Simulation summary

Within r²SCAN, CdSn<sub>4</sub>Te<sub>5</sub> (I4) (cell parameters taken from Sn<sub>4</sub>GeTe<sub>5</sub>) (remark: without LO-TO splitting) is found to have a highest zone-center phonon frequency of 108 cm-1.
Within PBEsol, ordered Cd<sub>0.6</sub>Hg<sub>0.4</sub>Te (I-4m2) (remark: without LO-TO splitting) is found to have a highest zone-center phonon frequency of 153 cm-1.
Within optB86b-vdW, NiIrZrMg (F-43m) (remark: without LO-TO splitting) is found to have a highest zone-center phonon frequency of 298 cm-1.
Within PBEsol, Hg<sub>2</sub>CdMgS<sub>4</sub> (Pm) (remark: without LO-TO splitting) is found to have a highest zone-center phonon frequency of 337 cm-1.
Within PBEsol, HgRb<sub>2</sub>Se (Fm-3m) (remark: without LO-TO splitting) is found to have a highest zone-center phonon frequency of 88 cm-1.
Within r²SCAN, tetragonal PdBi<sub>2</sub> (remark: without LO-TO splitting) is found to have a highest zone-center phonon frequency of 95 cm-1.
Within PET-OMat-S (machine-learned potential), Cu<sub>2</sub>LaGeSi (I4mm) (remark: without LO-TO splitting) is found to have a highest zone-center phonon frequency of 315 cm-1.
Within PBEsol, GaCoRuTi (F-43m) (remark: without LO-TO splitting) is found to have a highest zone-center phonon frequency of 258 cm-1.
NiNb<sub>4</sub> (Fmmm) was studied in r²SCAN (remark: without LO-TO splitting), where its highest zone-center phonon frequency equals 242 cm-1.
Within HSE06, MnCuScGe<sub>2</sub> (I-4m2) (remark: doubtful; without LO-TO splitting) is found to have a highest zone-center phonon frequency of 291 cm-1.
MgSc2Ga (P4/mmm) was studied in HSE06 (remark: without LO-TO splitting), where its highest zone-center phonon frequency equals 305 cm-1.
Zn<sub>5</sub>BeS<sub>6</sub> (P3m1) was studied in PBEsol (remark: without LO-TO splitting), where its highest zone-center phonon frequency equals 585 cm-1.
Within rVV10, Cd<sub>3</sub>NCl<sub>2</sub>I (Pm) (remark: without LO-TO splitting) is found to have a highest zone-center phonon frequency of 496 cm-1.
brownmillerite Sr2In2O5 (Ima2) was studied in PBEsol (remark: without LO-TO splitting), where its highest zone-center phonon frequency equals 664 cm-1.
Sr2CaAu3Si6 (C2/m) was studied in r²SCAN (remark: without LO-TO splitting), where its highest zone-center phonon frequency equals 321 cm-1.
Within r²SCAN, GaAl2B2As5 (R3m) (remark: without LO-TO splitting) is found to have a highest zone-center phonon frequency of 639 cm-1.
NbPSe (Immm) was studied in r²SCAN (remark: without LO-TO splitting), where its highest zone-center phonon frequency equals 367 cm-1.
Sn<sub>3</sub>Rh<sub>3</sub>Zr<sub>3</sub>Li<sub>2</sub>Na (Imm2) (at a pressure of 9 GPa) was studied in PBEsol (remark: without LO-TO splitting), where its highest zone-center phonon frequency equals 425 cm-1.
LaZrCo2Si2 (P-3m1) was studied in r²SCAN (remark: without LO-TO splitting), where its highest zone-center phonon frequency equals 315 cm-1.
Mn<sub>6</sub>V<sub>3</sub>NbTa<sub>2</sub> (Cmmm) was studied in PBEsol (remark: without LO-TO splitting), where its highest zone-center phonon frequency equals 348 cm-1.
Within r²SCAN, sodium thioantimonate (Na<sub>3</sub>SbS<sub>4</sub>) (P-43m) (remark: without LO-TO splitting) is found to have a highest zone-center phonon frequency of 364 cm-1.
Zn<sub>5</sub>BeSe<sub>6</sub> (P3m1) was studied in PBEsol (remark: without LO-TO splitting), where its highest zone-center phonon frequency equals 514 cm-1.
Within r²SCAN, Ga<sub>4</sub>NPAs<sub>2</sub> (I-4) (remark: without LO-TO splitting) is found to have a highest zone-center phonon frequency of 535 cm-1.
stannite-type CdCu<sub>2</sub>GeTe<sub>4</sub> (+0.8% uniaxial deformation along [001]) was studied in PET-OMat-S+D3(BJ) (machine-learned potential) (remark: without LO-TO splitting), where its highest zone-center phonon frequency equals 228 cm-1.